Computed values

[r2SCAN+rVV10] O2SbTl in Cc, #9: E_f = -1.2 eV atom⁻¹
[DFT-r2SCAN] BLaN2 in Pnma, #62: E_f = -1.4 eV atom⁻¹
[r2SCAN+U] Mg4Fe8SiO4(SO4)7F8 in P1: E_f = -2.1 eV atom⁻¹
[DFT-r2SCAN] B6GaGe2NNi20 in I4mm, #107, no spin: E_f = -0.2 eV atom⁻¹
[DFT-r2SCAN] KPtGa6 in P4/nbm: E_f = -0.2 eV atom⁻¹
[DFT-r2SCAN] Ca2HfZrO6 in P21/c: E_f = -3.6 eV atom⁻¹
[r2SCAN+rVV10] Ag3FS in C2/c, #15: E_f = -0.6 eV atom⁻¹
[DFT-r2SCAN] C2CrU in Pnma, #62: E_f = -0.2 eV atom⁻¹
[DFT-r2SCAN] B6Nb2SiTi2 in P-6m2, #187: E_f = -0.9 eV atom⁻¹
[rev-vdW-DF2] BrCdI in Pmmn, #59: E_f = -0.7 eV atom⁻¹
[DFT-r2SCAN] C2Hf2NO2Zr2 in R-3m, #166: E_f = -2.1 eV atom⁻¹
[DFT-r2SCAN] LaMg2Ru in Cmcm, #63: E_f = -0.2 eV atom⁻¹
[DFT-r2SCAN] HfZr2CN2 in Immm: E_f = -1.7 eV atom⁻¹
[DFT-r2SCAN] Cr4B3N in Cmcm: E_f = -0.5 eV atom⁻¹
[DFT-r2SCAN] HfTaCN in P63mc: E_f = -1.3 eV atom⁻¹
[DFT-r2SCAN] Cu4O12Si5 in P-421c, #114: E_f = -2.2 eV atom⁻¹
[DFT-r2SCAN] Mg2Zn in P-3, #147: E_f = 0.0 eV atom⁻¹
[DFT-r2SCAN] MgN3PZn in Cc, #9: E_f = -0.8 eV atom⁻¹
[r2SCAN+U] α-AgO3V: E_f = -1.7 eV atom⁻¹
[DFT-r2SCAN] LiThO2 in R-3m: E_f = -2.6 eV atom⁻¹
[DFT-r2SCAN] Fe5GeSi2 in Cmcm, #63: E_f = -0.1 eV atom⁻¹
[r2SCAN+rVV10] C3Sc4 in R-3m, #166: E_f = -0.5 eV atom⁻¹
[DFT-r2SCAN] GaHf3N in Cmcm, #63: E_f = -1.1 eV atom⁻¹
[DFT-HSE06] Cd21PtSe22 in P-1, #2: E_f = -0.6 eV atom⁻¹
[DFT-r2SCAN] F6Li2V in P2/m, #10: E_f = -3.2 eV atom⁻¹
[DFT-r2SCAN] I3InMg in Pnma, #62: E_f = -0.9 eV atom⁻¹
[DFT-r2SCAN] Al3GaP4 in Pmn21, #31: E_f = -0.7 eV atom⁻¹
[r2SCAN+rVV10] BaO15Tl3V5 in P-1, #2: E_f = -2.4 eV atom⁻¹
[DFT-r2SCAN] AgSc15O16(SeO3)8 in P1: E_f = -2.6 eV atom⁻¹
[r2SCANh] Al4C4Th in I4/m, #87: E_f = -0.4 eV atom⁻¹
[DFT-HSE06] As2BeSi in Pmc21, #26: E_f = -0.3 eV atom⁻¹
[DFT-r2SCAN] Ge2HfO9Sr3 in P-3m1, #164: E_f = -2.9 eV atom⁻¹